| Formula | Case | Theory | Remark | Lower limit of log10 of the uptake rate on W(110) over that on Si3N4 (150 °C) | Lower limit of log10 of the uptake rate on W(110) over that on Si3N4 (250 °C) | Lower limit of log10 of the uptake rate on W(110) over that on Si3N4 (350 °C) | Upper limit of log10 of the uptake rate on W(110) over that on Si3N4 (150 °C) | Upper limit of log10 of the uptake rate on W(110) over that on Si3N4 (250 °C) | Upper limit of log10 of the uptake rate on W(110) over that on Si3N4 (350 °C) |
|---|---|---|---|---|---|---|---|---|---|
| bare W(110) vs. amorphous Si3N4, NH2 and NH densities 4.3 and 4.3 nm⁻² | initial uptake of HfCl4 after the inhibitor bis(dimethylamino)dimethylsilane (100 Pa; a full layer wherever it stays), precursor supplied at 10 Pa | transition-state theory on optB88-vdW//r2SCAN+rVV10 (no better than guessing on published processes) | r2SCAN+rVV10 missed its lab check on sticking probabilities; first steps on ideal surfaces, not a film's selectivity; one patch of a glass that a learned potential made; the limits are for a further step that takes 1 s or no time; the slab has a lower form; this approach missed its lab check on selectivity; uptake on Si3N4 may be too high; uptake on W(110) is rough | -9.3 | -10.9 | -12.0 | -2.6 | -2.9 | -3.1 |